Computed values

According to DFT-r2SCAN, Sc3TiCo8 (R3m) has a Co–Co nearest-neighbor distance of 2.40 Å, a first-neighbor distance r(Sc–Co) of 2.79 Å and a first-neighbor distance r(Ti–Co) of 2.80 Å.